First-principles data

Compound & Symmetry & Theory & Remark & ΔE$_f$ [eV atom⁻¹] \\
\hline
SnPd$_2$SrP & I4mm & r²SCAN & - & -0.8 \\
BaSr3Hf4O12 & P4/mmm & MACE-MPA-0 (machine-learned potential) & - & -3.5 \\
Sc3NbO & Pm-3m & HSE & doubtful: it includes the strain energy of another functional's geometry & -1.1 \\
BAl$_4$Sb$_3$As$_2$ & R3m & r²SCAN & - & -0.1 \\
GeNb$_2$GaSb$_2$ & P$\bar{4}$m2 & HSE & - & -0.4 \\
In3Sn2PbSb3 & R3 & r²SCAN & - & 0.0 \\
Ga3Al2BN6 & P3m1 & DFT-LDA & - & -1.0 \\
In2SbBi & I-42d & GGA-PBEsol & - & 0.0 \\
AuSc$_2$Ag & Fm$\bar{3}$m & r²SCAN & - & -0.6 \\
PdCu6Ge & P-6m2 & HSE & doubtful: it includes the strain energy of another functional's geometry & -0.1 \\
Tl$_2$MgCaCl$_6$ & R$\bar{3}$ & r²SCAN & - & -2.0 \\
Be$_2$Si$_2$Bi$_3$Sb & C2 & PBEsol+D3(BJ) & - & 0.3 \\